{"compound": "w-aluminium nitride", "system": "W_Al, charge +2, spin 1/2, about Cs symmetry, nucleus: Al with 4 N at 1.85 to 1.94 Å, 3.21 Å from the atom with the most spin, mean of 2 alike", "method": "DFT-HSE06", "remark": "the isotropic part lacks core polarization", "²⁷Al principal hyperfine constant Aii (smallest in magnitude) [MHz]": 20.9, "intermediate-magnitude principal value of the ²⁷Al hyperfine tensor [MHz]": 21.2, "largest-magnitude principal component of A(²⁷Al) [MHz]": 27.6}
{"compound": "sapphire (aluminum(III) oxide)", "system": "La_Al-Hf_Al, charge +2, spin 1/2, about C1 symmetry, nucleus: Al with 6 O at 1.77 to 2.23 Å, 2.23 Å from the atom with the most spin", "method": "DFT-HSE06", "remark": "the isotropic part lacks core polarization", "²⁷Al principal hyperfine constant Aii (smallest in magnitude) [MHz]": -19.2, "intermediate-magnitude principal value of the ²⁷Al hyperfine tensor [MHz]": -20.0, "largest-magnitude principal component of A(²⁷Al) [MHz]": -20.6}